We ran MEAM (force field) on MoPt2-type VNi2(010) (5.3 Å film) and found that its surface energy is 2.54 J/m2.

We ran MACE-MPA-0+D3(BJ) (machine-learned potential) on the (010) surface of Cu2GeSe3 (Cc) (11.9 Å film) and found that its surface energy is 0.64 J/m2.

We ran AM05 on GeSiCSn(11-20) (P3m1, #156) (5.6 Å film) (remark: doubtful: it includes the strain energy of another functional's geometry) and found that its surface energy is 1.04 J/m2.

When the (101) surface of Bi2O2Se (I4/mmm) (7.5 Å film) is calculated with PBE+D4, the surface energy is 0.68 J/m2.

When the (11-20) surface of CdHgSSe (P3m1) (8.4 Å film) is calculated with DFT-LDA, the surface energy is 0.34 J/m2.

We ran DFT (r2SCAN) on the (010) surface of LaAu (Cmcm) (17.0 Å film) and found that its surface energy is 0.79 J/m2.

We ran DFT (r2SCAN) on the (010) surface plane of sodium cuprate(III) (NaCuO2) (C2/m, #12) (8.3 Å film) and found that its surface energy is 2.09 J/m2.

We ran DFT (r2SCAN) on intermetallic TiNbMo2(010) (Imm2, #44) (4.5 Å film) and found that its surface energy is 2.55 J/m2.

When intermetallic W3Re(0001) (R-3m, #166) (4.5 Å film) is calculated with PET-OMat-S (machine-learned potential), the surface energy is 3.36 J/m2.

When the (10-10) surface of Pb2CdS2Se (P-3m1) (14.2 Å film) is calculated with DFT-LDA (remark: doubtful: it includes the strain energy of another functional's geometry), the surface energy is 0.62 J/m2.

We ran DFT (PBEsol) on intermetallic TaMo(010) (Cmmm, #65) (9.2 Å film) and found that its surface energy is 2.78 J/m2.

When beta-NaFeO2-type zinc germanium nitride(100) (5.5 Å film) is calculated with DFT (PBE), the surface energy is 1.35 J/m2.

We ran PET-MAD-S 1.6 (machine-learned potential) on the (101) surface plane of copper(II) oxide (CuO) (P42/mmc, #131) (7.6 Å film) and found that its surface energy is 0.80 J/m2.

We ran DFT (PBE) on the (100) surface of Cu2Sb-type MnAlGe (P4/nmm) (9.7 Å film) and found that its surface energy is 1.35 J/m2.

When the (100) surface plane of indium gallium telluride In2GaTe3 (Immm, #71) (4.3 Å film) is calculated with DFT (r2SCAN) (remark: doubtful: it includes the strain energy of another functional's geometry), the surface energy is 0.29 J/m2.

We ran DFT (PBE) on the (010) surface of FeB-type HfSi (Pnma) (3.8 Å film) and found that its surface energy is 1.95 J/m2.

When the (010) surface plane of platinum palladium silicide PtPdSi2 (Pmc21, #26) (6.1 Å film) is calculated with vdW-DF (remark: doubtful: it includes the strain energy of another functional's geometry), the surface energy is 1.66 J/m2.

We ran optB88-vdW on BaHfSbBi(11-20) (R3m, #160) (4.4 Å film) (remark: doubtful: it includes the strain energy of another functional's geometry) and found that its surface energy is 0.60 J/m2.

We ran PBE+D3 on the (11-20) surface plane of strontium aluminum silicide SrAl2Si2 (P-3m1, #164) (12.5 Å film) (remark: doubtful: it includes the strain energy of another functional's geometry) and found that its surface energy is 0.95 J/m2.

We ran PET-OMAD-S (machine-learned potential) on MgCd2SeTe2(010) (Cm, #8) (9.0 Å film) and found that its surface energy is 0.29 J/m2.

When the (101) surface plane of potassium iron arsenide KFe2As2 (I4/mmm, #139) (3.6 Å film) is calculated with DFT (PBE) (remark: doubtful: it includes the strain energy of another functional's geometry), the surface energy is 0.81 J/m2.

We ran MACE-MPA-0 (machine-learned potential) on intermetallic CuZn(11-20) (R-3m, #166) (5.2 Å film) and found that its surface energy is 1.10 J/m2.

When L12 Fe3Pd(111) (Pm-3m, #221) (8.6 Å film) is calculated with DFT (PBE), the surface energy is 1.83 J/m2.

When LaAsTe(010) (Pnma, #62) (4.1 Å film) is calculated with DFT (PBEsol), the surface energy is 0.81 J/m2.